DFT results

Calculations on the elementary step HfNBr3* + H* → HfNBr2* + HBr* on Hf/N-terminated HfN(100) with harmonic transition-state theory on r2SCAN+rVV10//rev-vdW-DF2 (remark: the same calculation in rev-vdW-DF2 missed its lab check on barriers; freeing the products takes more than this barrier; a much lower path may exist; the path's real top is probably higher; only an estimate, as no saddle converged; a reactant or product has no intact minimum) yield a common logarithm of the rate constant of the forward reaction in s⁻¹ per site, at 200 °C and unit coverages of -20.1, a common logarithm of the rate constant of the forward reaction in s⁻¹ per site, at 300 °C and unit coverages of -14.3 and a common logarithm of the rate constant of the forward reaction in s⁻¹ per site, at 400 °C and unit coverages of -10.2.

Calculations on the reaction SiH3Cl* → SiH2Cl* + H* on Si-terminated C54-TiSi2(111) precovered with 8.8 Br per nm² (1.36 nm² cell) with harmonic transition-state theory on rev-vdW-DF2 (remark: this method missed its lab check on clean surfaces' barriers; the surface itself rearranges; the layer rearranges into a lower form than its reference; the layer has a lower arrangement that the search missed; the barrier may be too high, as the path starts above the reactants' lowest state; counts from the reactant's rearranged layer; the top may be too high, as its layer is in a higher form than the reactant's; the search may have missed a lower arrangement of the layer; may include a further rebuilding of the surface; the layer is metastable) yield a lg(k_fwd/s⁻¹) at 200 °C of -7.6, a lg(k_fwd/s⁻¹) at 300 °C of -4.4 and a lg(k_fwd/s⁻¹) at 400 °C of -2.0.